Simulation summary

Crystal & Case & Functional & Remark & log10(net TOF / s⁻¹) at 150 °C, without competing reactions & log10(net TOF / s⁻¹) at 250 °C, without competing reactions & log10(net TOF / s⁻¹) at 350 °C, without competing reactions \\
\hline
a-SiO₂ (4.1 OH/nm²) & reaction O-H* + Ru(EtCp)(NC4H4) → O-Ru(EtCp)* + pyrrole (Ru(EtCp)(NC4H4) = (ethylcyclopentadienyl)(pyrrolyl)ruthenium) at a full inhibitor layer of bis(dimethylamino)dimethylsilane (bound by SiMe2(NMe2)2 + H* → SiC4H12N* + C2H7N; 2.1 per nm²), 1.45 nm² cell, gas at 10 Pa & transition-state theory on HSE06-D3(BJ)//r²SCAN+rVV10 & not checked against measurements; no saddle was found; one patch of a glass that a learned potential made; the products lie above the transition state; the slab has a lower form; with estimated vibrations & -11.6 & -8.7 & -6.9 \\
bare W(110) slab & reaction HfCp(NMe2)3 → Hf(C5H5)(NMe2)2* + NMe2* (HfCp(NMe2)3 = (cyclopentadienyl)tris(dimethylamido)hafnium) at a full inhibitor layer of diethyl sulfide (bound by Et2S → C2H5S* + C2H5*; 2.7 per nm²), 1.48 nm² cell, gas at 10 Pa & transition-state theory on optB88-vdW//r²SCAN+rVV10 & not checked against measurements; a product has no bond to the surface, and might desorb; from a constrained structure, not a true saddle; the inhibitors move aside, over an unknown barrier; the product can fall back, so it assumes a further step that takes 1 s; with estimated vibrations & -32.4 & -30.0 & -28.4 \\